First-principles data

Formula & Theory & E − E(P21/c) [meV atom⁻¹] \\
\hline
c-HfO₂ & GGA-PBE & 80.35 \\